Calculated properties

## CsZnTiCl6 in C2
r2SCAN+U+rVV10 results
distance between the nearest titanium and chlorine atoms: 2.42 Å
distance between the nearest zinc and chlorine atoms: 2.43 Å
distance between the nearest cesium and chlorine atoms: 3.42 Å

## Fr2AmF8 in I4/mmm
r²SCAN results
distance between the nearest americium and fluorine atoms: 2.11 Å
distance between the nearest francium and fluorine atoms: 3.11 Å

## RhMnSrAs2 in I-4m2, tetragonal
r²SCAN results
distance between the nearest manganese and arsenic atoms: 2.49 Å
distance between the nearest rhodium and arsenic atoms: 2.49 Å
distance between the nearest strontium and arsenic atoms: 3.30 Å

## Al2Fe6B in Fm-3m, cubic
r²SCAN results
distance between the nearest iron and boron atoms: 1.99 Å
distance between the nearest iron and aluminum atoms: 2.66 Å

## Ta3C2 in P-3m1, trigonal
r²SCAN results
distance between the nearest tantalum and carbon atoms: 2.17 Å

## AuBi5Na2O11 in P4/mbm, tetragonal
r²SCAN results
distance between the nearest bismuth and oxygen atoms: 1.94 Å
distance between the nearest gold and oxygen atoms: 2.01 Å
distance between the nearest sodium and oxygen atoms: 2.43 Å

## K3Cr2UTe6 in C2/m
r2SCAN+rVV10 results
distance between the nearest chromium and tellurium atoms: 2.84 Å
distance between the nearest uranium and tellurium atoms: 3.08 Å
distance between the nearest potassium and tellurium atoms: 3.35 Å

## SnPd2BaAs in P4/nmm, tetragonal
r²SCAN results
distance between the nearest palladium and arsenic atoms: 2.60 Å
distance between the nearest palladium and tin atoms: 2.75 Å
distance between the nearest barium and palladium atoms: 3.39 Å

## Pb5Cu2(CO3)(SO4)3(OH)6 in Pmn21
r2SCAN+rVV10 results
distance between the nearest hydrogen and oxygen atoms: 0.97 Å
distance between the nearest carbon and oxygen atoms: 1.28 Å
distance between the nearest sulfur and oxygen atoms: 1.48 Å
distance between the nearest copper and oxygen atoms: 1.95 Å
distance between the nearest lead and oxygen atoms: 2.36 Å

## Li2BaGeSeS3 in Cm
r²SCAN results
distance between the nearest germanium and sulfur atoms: 2.22 Å
distance between the nearest germanium and selenium atoms: 2.35 Å
distance between the nearest lithium and sulfur atoms: 2.49 Å
distance between the nearest barium and sulfur atoms: 3.21 Å

## AuCuLa2 in Pmc2_1, orthorhombic
r²SCAN results
distance between the nearest copper and gold atoms: 2.84 Å
distance between the nearest lanthanum and copper atoms: 3.07 Å
distance between the nearest lanthanum and gold atoms: 3.09 Å

## FrAcF4 in P4/mmm
r²SCAN results
distance between the nearest actinium and fluorine atoms: 2.53 Å
distance between the nearest francium and fluorine atoms: 3.08 Å

## Sc4Pd2AgAu in R-3m
r²SCAN results
distance between the nearest scandium and palladium atoms: 2.86 Å
distance between the nearest scandium and gold atoms: 2.88 Å
distance between the nearest scandium and silver atoms: 2.91 Å

## La3GeS2 in Immm, orthorhombic
r2SCAN+rVV10 results
distance between the nearest lanthanum and germanium atoms: 3.00 Å
distance between the nearest lanthanum and sulfur atoms: 3.00 Å

## Zn2CoLa3 in Pnma, orthorhombic
r²SCAN results
distance between the nearest cobalt and zinc atoms: 2.52 Å
distance between the nearest lanthanum and cobalt atoms: 2.70 Å
distance between the nearest lanthanum and zinc atoms: 3.08 Å

## PuRbF4 in Pnma, orthorhombic
r²SCAN results
distance between the nearest plutonium and fluorine atoms: 2.29 Å
distance between the nearest rubidium and fluorine atoms: 2.70 Å